PET-MAD, by classical dynamics predicts that Rb3Y18Sn4Se17 in C2/m, #12 (temperature: 1200) has a mean linear thermal expansion coefficient from 300 to 1200 K by molecular dynamics with a universal interatomic potential of 16.0 ppm/K.